Formula; Space group; System; Method; RPBE reaction energy for formation from the competing phases [meV/atom]
Zr₂CS MAX phase; P6₃/mmc; compare: mixture; RPBE against the same mixture relaxed again; -59